Computed values

r2SCAN+rVV10 predicts that Bi3InO6 [R-3] has an E_form of -1.42 eV atom⁻¹.

r2SCAN predicts that HfTi3N4 [Cmmm] has a calculated density of 7.77 g/cm^3, a formation energy ΔEcp relative to the most competing phases of 25 meV atom⁻¹ and an electronic DOS g(EF) of 0.41 per eV per atom.

an estimate of Ce³⁺'s light (r2SCAN+U ΔSCF and a learned potential's force constants) gives calcium-ferrite-type CaGa2O4 [Pnma] an estimated Stokes shift for trivalent cerium of 0.46 eV and an estimated FWHM of each of the two Ce³⁺ emission bands at 300 K of 274 meV.

r2SCAN gives the (0 1 0) face of ScPd3Au2 [Cmmm] a surface formation energy of 1.17 J m⁻².

r2SCAN gives LuSF [R-3m] a modulus of elasticity in shear of 44 GPa and an E-modulus of 113 GPa.

r2SCAN predicts that the (100) surface of Ta4Os [I4/m] has a work function Φ of 3.89 eV.

r2SCAN gives Fe3Pt4Ga [P4/mmm] a modulus of elasticity in shear of 80 GPa and an E-modulus of 214 GPa.

r2SCAN (on a learned potential's structures, which DFT didn't relax again where its forces were small, with any size correction from that potential's own relaxations) gives breyite (CaSiO3) (remark: here with no correction for the supercell's size) an Em (H_i, 3D) of 0.863 eV.

r2SCAN predicts that YTa2N4 [Pnma] (slab: large) has an atomic hydrogen adsorption energy minus OH adsorption energy from the r²SCAN meta-GGA of 1.66 eV.

B3LYP gives La16Bi15ScO48 [R3] a net spin moment of 0.00 μB/atom.

r2SCAN+rVV10 predicts that NdCrB4 [Pbam] (without spin polarization) has an E_form of -0.54 eV atom⁻¹.

r2SCAN gives the (3 1 0) face of BaAg4Ga2 [I4/mmm] a work function Φ of 2.78 eV.